DFT (r2SCAN) predicts that B₁₇Co₄₄Fe₂₀Si₁₉ metallic glass (remark: a learned potential made the glass) has a harmonic phonon specific heat at 100 K of 0.228 J/(g K), a harmonic phonon specific heat at 150 K of 0.336 J/(g K), a harmonic phonon specific heat at 200 K of 0.404 J/(g K), a harmonic phonon specific heat at 250 K of 0.448 J/(g K), a harmonic phonon specific heat at 300 K of 0.477 J/(g K) and a harmonic phonon specific heat at 400 K of 0.511 J/(g K).
r²SCAN+rVV10 gives a-SiCaOxNy (Si:Ca = 81:19, O:N = 86:14) (remark: a learned potential made the glass) a harmonic phonon specific heat at 100 K of 0.256 J/(g K), a harmonic phonon specific heat at 150 K of 0.407 J/(g K), a harmonic phonon specific heat at 200 K of 0.532 J/(g K), a harmonic phonon specific heat at 250 K of 0.637 J/(g K), a harmonic phonon specific heat at 300 K of 0.724 J/(g K) and a harmonic phonon specific heat at 400 K of 0.854 J/(g K).